With DFT-HSE06, we obtain for Ca1 Ga4 Ru4 Sr7 in R3m, rhombohedral a formation energy of -0.2 eV/atom. With r²SCAN+D3(BJ)-ATM, we obtain for Cs2 La2 S1 Se3 in P3m1, trigonal a formation energy of -2.1 eV/atom.